Computed values

Within transition-state theory on rev-vdW-DF2 with r²SCAN+rVV10's prefactor, Ge adatom on clean wz-ZnO(10-10), single-adatom limit (remark: the same calculation in r2SCAN+rVV10 missed its lab check on barriers; the adatom is metastable, as it's lower once it enters or rearranges the surface; the prefactor is assumed, and may be tenfold off; only a scale, as the barrier is under 3 kT) is found to have a jump rate per path along the easiest diffusion direction at 400 °C of 1.2e+11 s⁻¹.
a Sb monomer on Re(0001) was studied in transition-state theory on r²SCAN+rVV10 (remark: this method missed its lab check on barriers; only a scale, as the barrier is under 3 kT), where its jump rate per path along the easiest diffusion direction at 400 °C equals 1.1e+11 s⁻¹.
a Na monomer on Pd(100) was studied in transition-state theory on r²SCAN+rVV10 with PBEsol's prefactor (remark: this method missed its lab check on barriers; the slab's magnetism may be an artefact; only a scale, as the barrier is under 3 kT), where its jump rate per path along the easiest diffusion direction at 400 °C equals 1.8e+11 s⁻¹.
a single Cu adatom on one layer of pseudomorphic Ru on Mo(110) was studied in transition-state theory on RPBE with r²SCAN+rVV10's prefactor (remark: not checked against measurements; the added element's arrangement is assumed), where its jump rate per path along the easiest diffusion direction at 25 °C equals 86000 s⁻¹, its jump rate per path along the easiest diffusion direction at 100 °C equals 3e+06 s⁻¹, its jump rate per path along the easiest diffusion direction at 250 °C equals 1.7e+08 s⁻¹ and its jump rate per path along the easiest diffusion direction at 400 °C equals 1.6e+09 s⁻¹.
Within transition-state theory on RPBE with r²SCAN+rVV10's prefactor, a single Cu adatom on the Ta(110) surface whose outermost layer is one-quarter Bi (remark: not checked against measurements; the adatom is metastable, as it's lower once it enters or rearranges the surface; probably depends on the cell's size; the added element's arrangement is assumed) is found to have a jump rate per path along the easiest diffusion direction at 25 °C of 3.9 s⁻¹, a jump rate per path along the easiest diffusion direction at 100 °C of 990 s⁻¹, a jump rate per path along the easiest diffusion direction at 250 °C of 530000 s⁻¹ and a jump rate per path along the easiest diffusion direction at 400 °C of 1.7e+07 s⁻¹.
a Si monomer on Zn(0001) was studied in transition-state theory on r²SCAN+rVV10 (remark: this method missed its lab check on barriers), where its jump rate per path along the easiest diffusion direction at 25 °C equals 1.4e+10 s⁻¹, its jump rate per path along the easiest diffusion direction at 100 °C equals 4.6e+10 s⁻¹ and its jump rate per path along the easiest diffusion direction at 250 °C equals 1.8e+11 s⁻¹.
Within transition-state theory on r²SCAN+rVV10, a single W adatom on the Cu(111) surface whose outermost layer is one-quarter Pd (remark: not checked against measurements; the added element's arrangement is assumed) is found to have a jump rate per path along the easiest diffusion direction at 25 °C of 4.7e+09 s⁻¹, a jump rate per path along the easiest diffusion direction at 100 °C of 1.4e+10 s⁻¹ and a jump rate per path along the easiest diffusion direction at 250 °C of 5.1e+10 s⁻¹.
a single Au adatom on monolayer h-BN under 3% of biaxial tension was studied in transition-state theory on r²SCAN+rVV10 (remark: this method missed its lab check on barriers; the prefactor is assumed, and may be tenfold off), where its jump rate per path along the easiest diffusion direction at 25 °C equals 1.4e+11 s⁻¹ and its jump rate per path along the easiest diffusion direction at 100 °C equals 3.8e+11 s⁻¹.
Al/Au(111) (single adatom, 1.5% biaxial compression) was studied in transition-state theory on RPBE with r²SCAN+rVV10's prefactor (remark: not checked against measurements; only a scale, as the barrier is under 3 kT), where its jump rate per path along the easiest diffusion direction at 25 °C equals 2.3e+11 s⁻¹, its jump rate per path along the easiest diffusion direction at 100 °C equals 4e+11 s⁻¹, its jump rate per path along the easiest diffusion direction at 250 °C equals 7.6e+11 s⁻¹ and its jump rate per path along the easiest diffusion direction at 400 °C equals 1.1e+12 s⁻¹.
Within transition-state theory on rev-vdW-DF2, one Na atom adsorbed on the Ta-terminated side of a clean θ-TaN(0001) slab (remark: the same calculation in r2SCAN+rVV10 missed its lab check on barriers; only a scale, as the barrier is under 3 kT) is found to have a jump rate per path along the easiest diffusion direction at 25 °C of 6.7e+11 s⁻¹, a jump rate per path along the easiest diffusion direction at 100 °C of 8.2e+11 s⁻¹, a jump rate per path along the easiest diffusion direction at 250 °C of 1e+12 s⁻¹ and a jump rate per path along the easiest diffusion direction at 400 °C of 1.2e+12 s⁻¹.
Within transition-state theory on r²SCAN+rVV10 with PBEsol's prefactor, a single Mn adatom on Rh(110) (remark: this method missed its lab check on barriers; the slab's magnetism may be an artefact) is found to have a jump rate per path along the easiest diffusion direction at 25 °C of 2.1e+07 s⁻¹, a jump rate per path along the easiest diffusion direction at 100 °C of 2.2e+08 s⁻¹, a jump rate per path along the easiest diffusion direction at 250 °C of 3.2e+09 s⁻¹ and a jump rate per path along the easiest diffusion direction at 400 °C of 1.4e+10 s⁻¹.
Ta/Ru(0001) (single adatom, 3% biaxial compression) was studied in transition-state theory on RPBE with r²SCAN+rVV10's prefactor (remark: not checked against measurements), where its jump rate per path along the easiest diffusion direction at 25 °C equals 16000 s⁻¹, its jump rate per path along the easiest diffusion direction at 100 °C equals 680000 s⁻¹, its jump rate per path along the easiest diffusion direction at 250 °C equals 4.9e+07 s⁻¹ and its jump rate per path along the easiest diffusion direction at 400 °C equals 5.3e+08 s⁻¹.
Within transition-state theory on RPBE with PBEsol's prefactor, a single adsorbed silver atom on a pseudomorphic silver double layer supported on Pt(111) (remark: not checked against measurements; the added element's arrangement is assumed; only a scale, as the barrier is under 3 kT) is found to have a jump rate per path along the easiest diffusion direction at 25 °C of 5.6e+11 s⁻¹, a jump rate per path along the easiest diffusion direction at 100 °C of 6.6e+11 s⁻¹, a jump rate per path along the easiest diffusion direction at 250 °C of 8e+11 s⁻¹ and a jump rate per path along the easiest diffusion direction at 400 °C of 8.9e+11 s⁻¹.
Within transition-state theory on RPBE with r²SCAN+rVV10's prefactor, a F monomer on Nb(110) (remark: the same calculation in r2SCAN+rVV10 missed its lab check on barriers; only a scale, as the barrier is under 3 kT) is found to have a jump rate per path along the easiest diffusion direction at 250 °C of 2.6e+11 s⁻¹ and a jump rate per path along the easiest diffusion direction at 400 °C of 4.8e+11 s⁻¹.
Within transition-state theory on r²SCAN+rVV10 with PBEsol's prefactor, a Cl monomer on Hf(0001) (remark: this method missed its lab check on barriers; the program warned about an electronic state; the slab's magnetism may be an artefact) is found to have a jump rate per path along the easiest diffusion direction at 25 °C of 2.8e+07 s⁻¹, a jump rate per path along the easiest diffusion direction at 100 °C of 2.8e+08 s⁻¹, a jump rate per path along the easiest diffusion direction at 250 °C of 3.9e+09 s⁻¹ and a jump rate per path along the easiest diffusion direction at 400 °C of 1.7e+10 s⁻¹.
Within transition-state theory on r²SCAN+rVV10, Ag/Ir(111) (single adatom, 3% biaxial compression) (remark: not checked against measurements; only a scale, as the barrier is under 3 kT) is found to have a jump rate per path along the easiest diffusion direction at 100 °C of 6.7e+10 s⁻¹, a jump rate per path along the easiest diffusion direction at 250 °C of 1.6e+11 s⁻¹ and a jump rate per path along the easiest diffusion direction at 400 °C of 2.5e+11 s⁻¹.
a single Au adatom on Al(111) under 1.5% of biaxial tension was studied in transition-state theory on PBEsol with r²SCAN+rVV10's prefactor (remark: not checked against measurements; only a scale, as the barrier is under 3 kT), where its jump rate per path along the easiest diffusion direction at 100 °C equals 9.9e+10 s⁻¹, its jump rate per path along the easiest diffusion direction at 250 °C equals 2.1e+11 s⁻¹ and its jump rate per path along the easiest diffusion direction at 400 °C equals 3.3e+11 s⁻¹.
Within transition-state theory on r²SCAN+rVV10, an isolated V adatom on the bare TaC(100) surface (remark: this method missed its lab check on barriers) is found to have a jump rate per path along the easiest diffusion direction at 25 °C of 1.8e+07 s⁻¹, a jump rate per path along the easiest diffusion direction at 100 °C of 1.5e+08 s⁻¹, a jump rate per path along the easiest diffusion direction at 250 °C of 1.7e+09 s⁻¹ and a jump rate per path along the easiest diffusion direction at 400 °C of 6.3e+09 s⁻¹.
a single Ti adatom on bare W-terminated WC(0001) was studied in transition-state theory on r²SCAN+rVV10 (remark: this method missed its lab check on barriers), where its jump rate per path along the easiest diffusion direction at 25 °C equals 3.1e+09 s⁻¹, its jump rate per path along the easiest diffusion direction at 100 °C equals 1.2e+10 s⁻¹ and its jump rate per path along the easiest diffusion direction at 250 °C equals 5.4e+10 s⁻¹.
Within transition-state theory on rev-vdW-DF2 with r²SCAN+rVV10's prefactor, a single Al adatom on monolayer WSe2 under 1.5% of biaxial tension (remark: the same calculation in r2SCAN+rVV10 missed its lab check on barriers; the program warned about an electronic state) is found to have a jump rate per path along the easiest diffusion direction at 25 °C of 1.4e+10 s⁻¹, a jump rate per path along the easiest diffusion direction at 100 °C of 5.4e+10 s⁻¹, a jump rate per path along the easiest diffusion direction at 250 °C of 2.5e+11 s⁻¹ and a jump rate per path along the easiest diffusion direction at 400 °C of 5.9e+11 s⁻¹.
Within transition-state theory on rev-vdW-DF2, a single Mg adatom on bare GaN(10-10) (remark: the same calculation in r2SCAN+rVV10 missed its lab check on barriers; the adatom is metastable, as it's lower once it enters or rearranges the surface; the prefactor is assumed, and may be tenfold off) is found to have a jump rate per path along the easiest diffusion direction at 25 °C of 7.2e+08 s⁻¹, a jump rate per path along the easiest diffusion direction at 100 °C of 5.5e+09 s⁻¹, a jump rate per path along the easiest diffusion direction at 250 °C of 6.2e+10 s⁻¹ and a jump rate per path along the easiest diffusion direction at 400 °C of 2.5e+11 s⁻¹.
an individual tin adatom on the surface of monolayer 1T-HfS2 was studied in transition-state theory on HSE06//r²SCAN+rVV10 with r²SCAN+rVV10's prefactor (remark: the same calculation in r2SCAN+rVV10 missed its lab check on barriers; the program warned about an electronic state; may depend on the cell and k-mesh), where its jump rate per path along the easiest diffusion direction at 25 °C equals 1e+06 s⁻¹, its jump rate per path along the easiest diffusion direction at 100 °C equals 2.1e+07 s⁻¹, its jump rate per path along the easiest diffusion direction at 250 °C equals 6.6e+08 s⁻¹ and its jump rate per path along the easiest diffusion direction at 400 °C equals 4.5e+09 s⁻¹.
Within transition-state theory on RPBE with r²SCAN+rVV10's prefactor, an isolated Ni adatom on the bare TiC(100) surface (remark: the same calculation in r2SCAN+rVV10 missed its lab check on barriers) is found to have a jump rate per path along the easiest diffusion direction at 25 °C of 6.8e+10 s⁻¹ and a jump rate per path along the easiest diffusion direction at 100 °C of 1.6e+11 s⁻¹.
a single tungsten adatom on tungsten (110) with zirconium on a quarter of the top-layer lattice sites was studied in transition-state theory on RPBE with r²SCAN+rVV10's prefactor (remark: not checked against measurements; the added element's arrangement is assumed), where its jump rate per path along the easiest diffusion direction at 25 °C equals 6.8e-28 s⁻¹, its jump rate per path along the easiest diffusion direction at 100 °C equals 6.6e-20 s⁻¹, its jump rate per path along the easiest diffusion direction at 250 °C equals 8.4e-11 s⁻¹ and its jump rate per path along the easiest diffusion direction at 400 °C equals 9.4e-06 s⁻¹.
Within transition-state theory on RPBE, a Sn monomer on Fe(100) (remark: the same calculation in r2SCAN+rVV10 missed its lab check on barriers) is found to have a jump rate per path along the easiest diffusion direction at 25 °C of 15 s⁻¹, a jump rate per path along the easiest diffusion direction at 100 °C of 2700 s⁻¹, a jump rate per path along the easiest diffusion direction at 250 °C of 1e+06 s⁻¹ and a jump rate per path along the easiest diffusion direction at 400 °C of 2.7e+07 s⁻¹.